Formula	System	Method	Remark	Result
Ag impurity in the Σ5 (001) twist GB of bcc Mo	one solute atom per 0.99 nm²	r2SCAN	not checked against measurements	surface binding energy of the solute relative to a substitutional site in bulk Mo, negative for binding, for the site inherited from the cleaved boundary -2.53 eV
Ru-segregated Mo(001)/TiN(001) coincidence interface	one solute atom per 0.79 nm², matched at 8:9 surface cells, rotated by 45°, TiN strained by -0.7% and -0.7%	r2SCAN	not checked against measurements; an idealized interface, with no sites tried inside the TiN	free-surface segregation energy of a substitutional solute in bulk molybdenum, segregated to the TiN fracture surface (negative if bound) 2.33 eV
copper at the coincidence-lattice interface of molybdenum (110) with the (0001) face of β-phase Si3N4	one solute atom per 1.05 nm², matched at 15:2 surface cells, rotated by 19.5°, Si3N4 strained by 3.6% and 1.5%	r2SCAN	not checked against measurements; an idealized interface, with no sites tried inside the Si3N4; the fracture surfaces are metastable; may not be fully relaxed; includes a transfer of charge that parted faces wouldn't have	free-surface segregation energy of a substitutional solute in bulk molybdenum, segregated to the Si3N4 fracture surface (negative if bound) -1.61 eV
Cl solute at the CSL-matched Mo(110)‖Ru(0001) interface	one solute atom per 1.05 nm², matched at 15:16 surface cells, rotated by 24.7°, Ru strained by 3% and 0.9%	r2SCAN	not checked against measurements; an idealized interface, with no sites tried inside the Ru	free-surface segregation energy of a solute from a substitutional site in bulk Mo to the Mo fracture surface (negative if bound) -6.30 eV
Si segregant at the Ta-terminated Mo(110)/WC-type TaN(0001) coincidence interface	one solute atom per 1.05 nm², matched at 15:14 surface cells, rotated by 0.4°, TaN strained by 1.4% and -0.7%	r2SCAN	not checked against measurements; an idealized interface, with no sites tried inside the TaN; the host has moments that may be an artifact	free-surface segregation energy of a solute from a substitutional site in bulk Mo to the Mo fracture surface (negative if bound) -1.18 eV
W at the Mo/SiO2 coincidence phase boundary, (110) plane of Mo against the O-terminated (0001) plane of α-quartz SiO2	one solute atom per 1.19 nm², matched at 17:6 surface cells, rotated by 4.7°, SiO2 strained by -0.9% and -4.3%	r2SCAN	not checked against measurements; an idealized interface, with no sites tried inside the SiO2; the partner has distorted; the conductor would break within itself first; the fracture surfaces are metastable; the bare oxygen-rich face may have a lower form	free-surface segregation energy of a solute from a substitutional site in bulk Mo to the Mo fracture surface (negative if bound) 0.00 eV
Ti impurity at the Mo(110)/bcc-Ta(110) coincidence-site-lattice interface	one solute atom per 0.63 nm², matched at 9:8 surface cells, rotated by 19.5°, Ta strained by 1.1% and 1.1%	r2SCAN	not checked against measurements; an idealized interface, with no sites tried inside the Ta; an atom of the conductor has entered the other material	free-surface segregation energy of a solute from a substitutional site in bulk Mo to the Mo fracture surface (negative if bound) -0.11 eV